cassiterite (SnO2), N(O), charge +2, spin 1/2, about C1 symmetry, nucleus: Sn with 5 O at 2.02 to 2.06 Å and 1 N at 2.25 Å, 2.25 Å from the atom with the most spin / HSE06 (remark: this charge is never the stable one; the isotropic part lacks core polarization) / smallest-magnitude principal value of the ¹¹⁹Sn hyperfine tensor: 171 MHz / intermediate-magnitude principal value of the ¹¹⁹Sn hyperfine tensor: 172 MHz / A(¹¹⁹Sn) principal value (largest in magnitude): 187 MHz